DFT-r2SCAN gives Pt in Fm-3m, No. 225 (in shear on (111) along [1-10], other stresses relaxed) (remark: a lower, probably false magnetic state was set aside) a strain perpendicular to the slip plane at a shear strain of 7% of 1.6 %. DFT-r2SCAN gives WSi2 in I4/mmm, No. 139 (C11b structure, in biaxial tension in (001), equal strains in the plane, free along its normal) an out-of-plane strain at 12% biaxial strain of -2.8 %. DFT-r2SCAN gives NiAl in Pm-3m, No. 221 (in shear on (112) along [-1-11], other stresses relaxed) a strain perpendicular to the slip plane at a shear strain of 42% of 5.9 %, a strain perpendicular to the slip plane at a shear strain of 45.5% of 5.3 %, a strain perpendicular to the slip plane at a shear strain of 49% of 4.5 % and a strain perpendicular to the slip plane at a shear strain of 52.5% of 3.6 %. DFT-r2SCAN gives TiN in Fm-3m, No. 225 (in biaxial tension in (100), equal strains in the plane, free along its normal) (remark: past the first instability in r2SCAN) an out-of-plane strain at 6% biaxial strain of -2.4 %, an out-of-plane strain at 8% biaxial strain of -3.1 %, an out-of-plane strain at 10% biaxial strain of -3.7 %, an out-of-plane strain at 12% biaxial strain of -4.3 %, an out-of-plane strain at 14% biaxial strain of -4.8 % and an out-of-plane strain at 16% biaxial strain of -5.3 %. DFT-r2SCAN predicts that an ordered alloy with Ge on 1 of 16 Si sites in Si in Fd-3m (neutral Si15Ge cell of symmetry F-43m, in shear on (111) along [11-2], other stresses relaxed) has a strain perpendicular to the slip plane at a shear strain of 35% of -1.0 %, a strain perpendicular to the slip plane at a shear strain of 38.5% of -1.5 %, a strain perpendicular to the slip plane at a shear strain of 42% of -1.9 % and a strain perpendicular to the slip plane at a shear strain of 45.5% of -2.6 %. DFT-r2SCAN gives MoSi2 in I4/mmm, No. 139 (C11b structure, in biaxial tension in (110), equal strains in the plane, free along its normal) an out-of-plane strain at 0.8% biaxial strain of -0.3 %, an out-of-plane strain at 2% biaxial strain of -0.7 %, an out-of-plane strain at 4% biaxial strain of -1.3 %, an out-of-plane strain at 6% biaxial strain of -1.9 % and an out-of-plane strain at 8% biaxial strain of -2.4 %. DFT-r2SCAN predicts that W in Im-3m, No. 229 (under a constant hydrostatic pressure of 8 GPa, in shear on (112) along [-1-11], other stresses relaxed, stress and strain counted from the hydrostatic state) has a strain perpendicular to the slip plane at a shear strain of 19.2% of 1.8 % and a strain perpendicular to the slip plane at a shear strain of 21% of 2.0 %. DFT-r2SCAN gives TaN in P-6m2, No. 187 (WC-type structure, in shear on (10-10) along [0001], other stresses relaxed) a strain perpendicular to the slip plane at a shear strain of 15.4% of 2.2 %, a strain perpendicular to the slip plane at a shear strain of 17.5% of 2.7 % and a strain perpendicular to the slip plane at a shear strain of 21% of 3.5 %. DFT-r2SCAN gives InP in F-43m, No. 216 (in shear on (111) along [11-2], other stresses relaxed) a strain perpendicular to the slip plane at a shear strain of 21% of -0.4 %, a strain perpendicular to the slip plane at a shear strain of 24.5% of -0.6 %, a strain perpendicular to the slip plane at a shear strain of 28% of -0.9 %, a strain perpendicular to the slip plane at a shear strain of 31.5% of -1.3 %, a strain perpendicular to the slip plane at a shear strain of 35% of -1.7 % and a strain perpendicular to the slip plane at a shear strain of 38.5% of -2.1 %. DFT-r2SCAN predicts that AlN in P63mc (wurtzite structure, in biaxial tension in (11-20), equal strains in the plane, free along its normal) has an out-of-plane strain at 0.8% biaxial strain of -0.5 %, an out-of-plane strain at 2% biaxial strain of -1.0 %, an out-of-plane strain at 4% biaxial strain of -1.8 %, an out-of-plane strain at 6% biaxial strain of -2.4 %, an out-of-plane strain at 8% biaxial strain of -2.9 % and an out-of-plane strain at 10% biaxial strain of -3.2 %. DFT-r2SCAN predicts that LiNbO3 in R3c, No. 161 (LiNbO3-type structure, in shear on (01-12) along [01-1-1], other stresses relaxed) has a strain perpendicular to the slip plane at a shear strain of 15.8% of 2.3 % and a strain perpendicular to the slip plane at a shear strain of 16.6% of 2.8 %. DFT-r2SCAN gives an ordered alloy with Sn on 1 of 2 Ge sites in Ge in Fd-3m (neutral GeSn cell of symmetry F-43m, in shear on (111) along [11-2], other stresses relaxed) a strain perpendicular to the slip plane at a shear strain of 21% of 0.2 %, a strain perpendicular to the slip plane at a shear strain of 24.5% of 0.1 %, a strain perpendicular to the slip plane at a shear strain of 28% of -0.1 % and a strain perpendicular to the slip plane at a shear strain of 31.5% of -0.1 %. DFT-r2SCAN gives C in Fd-3m, No. 227 (under a constant hydrostatic tension of 2 GPa, in shear on (111) along [11-2], other stresses relaxed, stress and strain counted from the hydrostatic state) a strain perpendicular to the slip plane at a shear strain of 21% of 1.6 %, a strain perpendicular to the slip plane at a shear strain of 24.5% of 2.0 %, a strain perpendicular to the slip plane at a shear strain of 28% of 2.5 %, a strain perpendicular to the slip plane at a shear strain of 30.2% of 2.8 %, a strain perpendicular to the slip plane at a shear strain of 31.5% of 2.9 % and a strain perpendicular to the slip plane at a shear strain of 32.4% of 3.0 %. DFT-r2SCAN gives Al in Fm-3m, No. 225 (in biaxial tension in (110), equal strains in the plane, free along its normal) (remark: past the first instability in r2SCAN) an out-of-plane strain at 14% biaxial strain of -6.5 %, an out-of-plane strain at 16% biaxial strain of -7.1 %, an out-of-plane strain at 18% biaxial strain of -7.6 %, an out-of-plane strain at 20% biaxial strain of -8.1 % and an out-of-plane strain at 22% biaxial strain of -8.6 %. DFT-r2SCAN gives RuAl in Pm-3m, No. 221 (in shear on (112) along [11-1], other stresses relaxed) (remark: run without spin, though a magnetic state lies lower at the highest stress; past the first instability in r2SCAN) a strain perpendicular to the slip plane at a shear strain of 21% of 3.0 %, a strain perpendicular to the slip plane at a shear strain of 24.5% of 4.6 %, a strain perpendicular to the slip plane at a shear strain of 26.5% of 5.6 %, a strain perpendicular to the slip plane at a shear strain of 28% of 6.5 % and a strain perpendicular to the slip plane at a shear strain of 31.5% of 8.5 %. DFT-r2SCAN predicts that CoSi2 in Fm-3m, No. 225 (fluorite-type structure, in shear on (111) along [-1-12], other stresses relaxed) (remark: past the first instability in r2SCAN) has a strain perpendicular to the slip plane at a shear strain of 35% of -5.4 %, a strain perpendicular to the slip plane at a shear strain of 38.5% of -5.7 % and a strain perpendicular to the slip plane at a shear strain of 42% of -7.0 %. DFT-r2SCAN predicts that an ordered substitutional alloy with Zn occupying 1/8 of the Ga sites in GaAs in F-43m, No. 216 (neutral Ga7ZnAs8 cell of symmetry F-43m, in shear on (111) along [11-2], other stresses relaxed) has a strain perpendicular to the slip plane at a shear strain of 21% of -0.3 %, a strain perpendicular to the slip plane at a shear strain of 24.5% of -0.5 %, a strain perpendicular to the slip plane at a shear strain of 28% of -0.6 %, a strain perpendicular to the slip plane at a shear strain of 31.5% of -0.7 %, a strain perpendicular to the slip plane at a shear strain of 35% of -0.9 % and a strain perpendicular to the slip plane at a shear strain of 38.5% of -1.2 %. DFT-r2SCAN gives Ta in Im-3m, No. 229 (in shear on (112) along [11-1], other stresses relaxed) a strain perpendicular to the slip plane at a shear strain of 1.4% of -0.1 %, a strain perpendicular to the slip plane at a shear strain of 3.5% of -0.3 %, a strain perpendicular to the slip plane at a shear strain of 7% of -0.5 %, a strain perpendicular to the slip plane at a shear strain of 8.8% of -0.6 %, a strain perpendicular to the slip plane at a shear strain of 9.6% of -0.8 % and a strain perpendicular to the slip plane at a shear strain of 10.5% of -0.9 %. DFT-r2SCAN predicts that Mo in Im-3m, No. 229 (under a constant hydrostatic tension of 2 GPa, in shear on (112) along [-1-11], other stresses relaxed, stress and strain counted from the hydrostatic state) has a strain perpendicular to the slip plane at a shear strain of 17.5% of 0.4 %, a strain perpendicular to the slip plane at a shear strain of 19.2% of 0.6 % and a strain perpendicular to the slip plane at a shear strain of 21% of 0.9 %. DFT-r2SCAN gives Ir in Fm-3m, No. 225 (in shear on (111) along [1-10], other stresses relaxed) a strain perpendicular to the slip plane at a shear strain of 1.4% of 0.0 %, a strain perpendicular to the slip plane at a shear strain of 3.5% of 0.1 %, a strain perpendicular to the slip plane at a shear strain of 7% of 0.4 % and a strain perpendicular to the slip plane at a shear strain of 10.5% of 0.9 %. DFT-r2SCAN gives ZrN in Fm-3m, No. 225 (in shear on (001) along [110], other stresses relaxed) a strain perpendicular to the slip plane at a shear strain of 21% of 1.4 %, a strain perpendicular to the slip plane at a shear strain of 24.5% of 2.2 %, a strain perpendicular to the slip plane at a shear strain of 28% of 3.3 %, a strain perpendicular to the slip plane at a shear strain of 31.5% of 4.8 % and a strain perpendicular to the slip plane at a shear strain of 35% of 6.7 %. DFT-r2SCAN predicts that Ru in P63/mmc, No. 194 (under a constant hydrostatic pressure of 8 GPa, in shear on (0001) along [1-100], other stresses relaxed, stress and strain counted from the hydrostatic state) has a strain perpendicular to the slip plane at a shear strain of 17.5% of 2.4 %. DFT-r2SCAN predicts that SiO2 in P3121 (α-quartz structure, in biaxial tension in (0001), equal strains in the plane, free along its normal) has an out-of-plane strain at 0.8% biaxial strain of -0.2 %, an out-of-plane strain at 2% biaxial strain of -0.5 %, an out-of-plane strain at 4% biaxial strain of -0.8 %, an out-of-plane strain at 5% biaxial strain of -0.9 %, an out-of-plane strain at 5.5% biaxial strain of -1.0 % and an out-of-plane strain at 6% biaxial strain of -1.4 %. DFT-r2SCAN predicts that BN in F-43m, No. 216 (in shear on (111) along [-1-12], other stresses relaxed) has a strain perpendicular to the slip plane at a shear strain of 21% of 2.5 %, a strain perpendicular to the slip plane at a shear strain of 23.2% of 3.6 %, a strain perpendicular to the slip plane at a shear strain of 24% of 4.1 %, a strain perpendicular to the slip plane at a shear strain of 24.5% of 4.5 % and a strain perpendicular to the slip plane at a shear strain of 24.9% of 5.5 %. DFT-r2SCAN gives Al2O3 in R-3c, No. 167 (corundum-type structure, in shear on (0001) along [2-1-10], other stresses relaxed) a strain perpendicular to the slip plane at a shear strain of 19.2% of 2.5 % and a strain perpendicular to the slip plane at a shear strain of 21% of 4.6 %. DFT-r2SCAN gives GaN in P63mc (wurtzite structure, under a constant hydrostatic pressure of 4 GPa, in shear on (0001) along [1-100], other stresses relaxed, stress and strain counted from the hydrostatic state) a strain perpendicular to the slip plane at a shear strain of 1.4% of 0.0 %, a strain perpendicular to the slip plane at a shear strain of 3.5% of 0.0 %, a strain perpendicular to the slip plane at a shear strain of 7% of 0.1 %, a strain perpendicular to the slip plane at a shear strain of 10.5% of 0.2 %, a strain perpendicular to the slip plane at a shear strain of 14% of 0.3 % and a strain perpendicular to the slip plane at a shear strain of 17.5% of 0.4 %. DFT-r2SCAN predicts that Nb in Im-3m (in shear on (112) along [-1-11], other stresses relaxed) (remark: the structure may change to another form before the highest stress) has a strain perpendicular to the slip plane at a shear strain of 2.4% of -1.8 %, a strain perpendicular to the slip plane at a shear strain of 3% of -2.3 %, a strain perpendicular to the slip plane at a shear strain of 3.5% of -2.4 %, a strain perpendicular to the slip plane at a shear strain of 5.2% of -2.4 %, a strain perpendicular to the slip plane at a shear strain of 7% of -2.2 % and a strain perpendicular to the slip plane at a shear strain of 10.5% of -1.8 %. DFT-r2SCAN predicts that Ga2O3 in C2/m, No. 12 (β-gallia-type structure, axes b < c < a, β = 104°, in shear on (100) along [00-1], other stresses relaxed) has a strain perpendicular to the slip plane at a shear strain of 1.4% of 0.0 %, a strain perpendicular to the slip plane at a shear strain of 3.5% of -0.1 %, a strain perpendicular to the slip plane at a shear strain of 7% of -0.3 %, a strain perpendicular to the slip plane at a shear strain of 10.5% of -0.2 %, a strain perpendicular to the slip plane at a shear strain of 14% of 0.2 % and a strain perpendicular to the slip plane at a shear strain of 17.5% of 0.9 %. DFT-r2SCAN gives SiC in P63mc (4H polytype, in biaxial tension in (10-10), equal strains in the plane, free along its normal) (remark: past the first instability in r2SCAN) an out-of-plane strain at 16% biaxial strain of -3.1 %, an out-of-plane strain at 18% biaxial strain of -3.4 %, an out-of-plane strain at 20% biaxial strain of -3.7 %, an out-of-plane strain at 22% biaxial strain of -4.2 % and an out-of-plane strain at 24% biaxial strain of -4.7 %. DFT-r2SCAN predicts that LiTaO3 in R3c, No. 161 (LiNbO3-type structure, in shear on (11-20) along [1-100], other stresses relaxed) (remark: past the first instability in r2SCAN) has a strain perpendicular to the slip plane at a shear strain of 17.5% of 2.5 %, a strain perpendicular to the slip plane at a shear strain of 18.4% of 2.8 %, a strain perpendicular to the slip plane at a shear strain of 19.2% of 3.1 % and a strain perpendicular to the slip plane at a shear strain of 21% of 4.3 %. DFT-r2SCAN predicts that Cu in Fm-3m, No. 225 (in biaxial tension in (111), equal strains in the plane, free along its normal) (remark: past the first instability in r2SCAN) has an out-of-plane strain at 12% biaxial strain of -9.3 %, an out-of-plane strain at 14% biaxial strain of -11.1 %, an out-of-plane strain at 16% biaxial strain of -12.9 % and an out-of-plane strain at 18% biaxial strain of -14.9 %.